DFT results

Task: estimate the DFT-HSE06 result for an O vacancy occupied by a single H atom in amorphous In₂O₃, 150-atom cells (remark: a learned potential made the glass; not checked against measurements; in r2SCAN it would probably ionise first at most sites).
Answer: standard deviation over sites of the lowest single-hop barrier (charge +1, H moves among the metals) 0.55 eV

Task: estimate the DFT-r2SCAN result for O interstitial in amorphous In-Ga-Zn-O (In:Ga:Zn = 1:3:2) (remark: a learned potential made the glass; not checked against measurements; it may sooner change its charge at some sites; a lower hop is often missed).
Answer: standard deviation over sites of the lowest single-hop barrier (charge -2, the spare oxide ion moves on) 0.47 eV